| formula | space group | case | functional | electron affinity χ [eV] |
|---|---|---|---|---|
| Al2NP (110) | Pmc2_1, #26 | t_film = 6.0 Å | DFT (PBEsol) | 3.51 |